With r²SCAN, we obtain for FeMnLaC<sub>2</sub> (space group I-4m2) a normalized volume derivative of the magnetic moment, (V/M)(dM/dV) of 0.85 and a hydrostatic bulk modulus of 161 GPa.